First-principles data

Q: What does HSE06 give for a N–Si defect pair (N$_{\mathrm{O}}$–Si$_{\mathrm{Zr}}$) in monoclinic ZrO$_{2}$ (remark: the host may rearrange around N_O–Si_Zr(+7); N_O–Si_Zr(+7) may not be converged)?
A: The metastable (7+/6+) transition level above the valence band is 1.24 eV and the metastable (7+/6+) transition level below the conduction band is 3.97 eV.

Task: estimate the HSE06 result for a Lu–Sr defect pair (Lu$_{\mathrm{Hf}}$–Sr$_{\mathrm{Hf}}$) in baddeleyite-type HfO$_{2}$.
Answer: metastable (2-/3-) triple acceptor level above the valence band 1.45 eV and metastable (2-/3-) triple acceptor level below the conduction band 4.23 eV

Task: estimate the r²SCAN result for a Ta–Y defect pair (Ta$_{\mathrm{Hf}}$–Y$_{\mathrm{Zr}}$) in HfZrO$_{4}$ [Pc, no. 7] (atomically ordered alloy).
Answer: metastable (-/2-) double acceptor level above the valence band 4.46 eV

Task: estimate the HSE06 result for a S–F defect pair (S$_{\mathrm{O}}$–F$_{\mathrm{i}}$) in alpha-quartz SiO$_{2}$ (remark: S_O–F_i(+3) can rearrange into a lower defect; S_O–F_i(+3) may not be converged; the host may rearrange around S_O–F_i(+3)).
Answer: metastable (3+/2+) triple donor level above the valence band 0.15 eV and metastable (3+/2+) triple donor level below the conduction band 7.63 eV

Q: What does HSE06 give for a Be–S defect pair (Be$_{\mathrm{Ga}}$–S$_{\mathrm{O}}$) in monoclinic Ga$_{2}$O$_{3}$?
A: The metastable (3+/2+) triple donor level above the valence band is 2.39 eV, the metastable (3+/2+) triple donor level below the conduction band is 1.79 eV, the metastable (2+/+) double donor level above the valence band is 1.17 eV, the metastable (2+/+) double donor level below the conduction band is 3.02 eV, the metastable (+/0) donor level above the valence band is 2.23 eV and the metastable (+/0) donor level below the conduction band is 1.95 eV.

Q: What does HSE06 give for a Sn–vacancy defect pair (Sn$_{\mathrm{In}}$–Va$_{\mathrm{In}}$) in InGaZnO$_{4}$ [P2/m, no. 10] (atomically ordered alloy)?
A: The metastable (0/-) acceptor level above the valence band is 0.78 eV and the metastable (0/-) acceptor level below the conduction band is 2.21 eV.

Task: estimate the HSE06 result for C on Al's site next to interstitial O in α-Al2O3 [R-3c].
Answer: metastable (2-/3-) triple acceptor level above the valence band 4.74 eV, metastable (2-/3-) triple acceptor level below the conduction band 3.36 eV, metastable (3-/4-) transition level above the valence band 7.59 eV and metastable (3-/4-) transition level below the conduction band 0.51 eV

Q: What does HSE06 give for Ge on Si's site next to P on Si's site in β-Si3N4 [P63/m]?
A: The metastable (+/0) donor level above the valence band is 4.60 eV, the metastable (+/0) donor level below the conduction band is 1.18 eV, the metastable (0/-) acceptor level above the valence band is 3.33 eV, the metastable (0/-) acceptor level below the conduction band is 2.45 eV, the metastable (-/2-) double acceptor level above the valence band is 5.39 eV and the metastable (-/2-) double acceptor level below the conduction band is 0.38 eV.